DFT results

crystal & space group & case & theory & remark & result & observed \\
\hline
Mg$_2$SiO$_4$ (magnesium orthosilicate) & Cmc2$_1$, orthorhombic & bismuth incorporated on the magnesium sublattice (Bi$_{\mathrm{Mg}}$) (4-fold site), 1 of 20 replaced & PBEsol+U & - & total magnetic moment per cell 0.999 μ_B; maximum spin magnetic moment on a single atom 0.162 μ_B & - \\
SnCu$_5$ & R32, rhombohedral & - & r²SCAN+SOC & - & computed VBM–CBM gap 0.00 eV & SnCu5 (phase not stated): band gap = 0 eV (metallic, no gap) \\
ScSrAs (100) surface & I4/mmm, tetragonal & film thickness 8.7 Å & r2SCAN & - & work function Φ 3.08 eV & - \\
Mg2CdZnTe4 & R3m & - & MACE-MPA-0 (machine-learned potential) & - & enthalpy of formation -0.69 eV per atom & - \\
ZnPt$_2$CaSi & P4/nmm, tetragonal & neutral silicon-site vacancy (V$_{\mathrm{Si}}$), periodic cell with 30 atoms & PBEsol & - & density of states within about 0.4 eV of the Fermi energy 0.435 states/eV per atom & - \\
FeAlGe & P4/nmm & Ga substituting for Al, 1 in 8 & r2SCAN & - & density of states within about 0.4 eV of the Fermi energy 0.585 states/eV per atom & - \\
Heusler HfCu2Al & Fm-3m & - & r²SCAN+SOC & - & density of states within about 0.4 eV of the Fermi energy 0.284 states/eV per atom & - \\
ZrCrCN (11-20) surface & R3m, rhombohedral & film thickness 4.7 Å & r2SCAN & not the ground state; doubtful: it includes the strain energy of another functional's geometry & specific surface energy 3.00 J/m² & - \\
K2Mg2Si2O7 & P-31m & (10-10) surface, 8.8 Å film & HSE06 & - & E$_{vac}$ − E$_{CBM}$ 0.60 eV & - \\
NbSn4S6Se4 & P3m1 & Te substituting for Se (site 3 of 4), 1 in 12 & rVV10 & - & density of states within about 0.4 eV of the Fermi energy 0.260 states/eV per atom & - \\
Zn$_8$Ti$_3$Zr & P3m1, trigonal & - & PBEsol+DMFT & - & largest long-lived d-shell local moment in the paramagnetic state 1.016 μ_B; largest equal-time local magnetic moment of any d shell 1.936 μ_B & - \\
HfTi2VO8 & Cm & neutral O vacancy (site 3 of 8), 36-atom cell & PBEsol+U & - & total magnetic moment per cell 5 μ_B; maximum spin magnetic moment on a single atom 1.794 μ_B & - \\